Calculated properties

When a B$_{i}$ center in C-type Dy$_{2}$O$_{3}$ (with chemical potentials relative to the elements of 0 eV for B) is calculated with r²SCAN with HSE06 band edges (remark: a lower state may be missing; the guest's 4f shell is frozen; not checked against measurements), the defect formation energy at the valence band maximum (q = +1) is -0.96 eV, the defect formation energy at the valence band maximum (q = -2) is 13.35 eV and the defect formation energy at the valence band maximum (q = -3) is 18.87 eV.
When a Ga atom (bonded to 4 O; 3.85 Å from the defect) at an O vacancy holding one H (charge +1; as H on metal; the missing O was bonded to 1 Ga and 3 Zn; nearest metals Ga at 1.8 Å, Zn at 2.1 Å, Zn at 2.6 Å, Zn at 2.8 Å and Ga at 3.2 Å) in amorphous Ga-Zn oxide (Ga:Zn = 1:5) is calculated with LAK on r²SCAN geometries (remark: such values missed their lab check; a learned potential made the glass), the ⁷¹Ga NMR quadrupolar coupling parameter C_Q is 33.9 MHz.
We ran HSE06 on r²SCAN+rVV10 geometries on a slab model of the orthorhombic Pca21 Hf$_{0.5}$Zr$_{0.5}$O$_{2}$ (111) surface (free-standing, 3 cation layers) (polar axis c, Hf and Zr in alternate planes, with 4 × (O replaced by 2 F) on each face per 45 Å² cell) (remark: not checked against measurements; it may have no barrier to the lower form; only metastable) and found that its vacuum level of the positively polarized surface relative to the negatively polarized surface is -0.74 eV and its ΔIP vs. bare film (bulk VBM reference, mean of both surfaces) is 2.42 eV.
We ran r²SCAN+rVV10 on the etch step (*Si)2SiI2 + HI(g) → (*Si)SiI3 + *SiH (HI breaking the Si-Si back bond; once the site has reacted with 1 HI) on Si(100)-2×1 with the dangling bond of every dimer atom saturated by one H (1.18 nm² cell) (remark: not checked against measurements) and found that its E$_{ads}$ of the reactant (negative if bound) is -0.19 eV and its ΔE$_{rxn}$ from isolated reactants to product is -0.59 eV.
When an O atom (bonded to 2 In and 2 Ga; to 2 In and 1 Ga without the defect; 3.32 Å from the defect) at an O vacancy with one H 3.4 Å away (charge -1; as H on metal; the missing O was bonded to 2 In, 1 Ga and 1 Zn; the metals nearest to the vacant site are In at 1.5 Å, In at 1.8 Å, In at 2.6 Å, In at 2.8 Å and Ga at 3.4 Å) in amorphous In-Ga-Zn oxide (In:Ga:Zn = 2:3:1) is calculated with HSE06 on r²SCAN geometries (remark: such values missed their lab check; a learned potential made the glass; metals trap two of the electrons, and in HSE06 such forms are almost never as stable as charge +1), the C_Q(¹⁷O) is -3.63 MHz.
We ran RPBE on rescaled r²SCAN geometries on a free-standing (111) slab, 1.09 nm thick, of cubic AlNb$_{3}$ (Pm$\bar{3}$n) (15 atomic layers, both faces Al-terminated) (remark: not checked against measurements) and found that its energy ΔE above the bulk crystal at T = 0 K with Al metal as the reservoir for atoms in excess of stoichiometry is 0.340 eV/atom and its excess energy per unit nominal surface area at 0 K with metallic aluminum as the reference for surplus atoms is 1.66 J/m².
When the gas-phase protolysis RhF5I + HI → RhF4I2 + HF is calculated with ωB97X-D3(BJ), the length of the newly formed H–F bond in the second product is 0.93 angstrom and the MBO of the newly formed H–F bond in product 2 is 0.97.
When an O atom (bonded to 1 Ga and 2 Zn; 3.10 Å from the defect) at an O vacancy (charge +2; the missing O was bonded to 1 Ga and 3 Zn; nearest metals Zn at 2.4 Å, Zn at 2.5 Å, Zn at 2.6 Å, Ga at 2.7 Å and In at 3.1 Å) in amorphous 3:2:1 indium-gallium-zinc oxide is calculated with r2SCAN (remark: not checked against measurements; a learned potential made the glass; without the cell's charged background, about 0.2 eV higher per unit of positive charge; with the core hole its sign may differ), the initial-state oxygen 1s core-electron binding energy minus its mean value in the film without defects is 0.04 eV and the initial-state ΔBE(O 1s) vs. the same atom without the defect is 0.32 eV.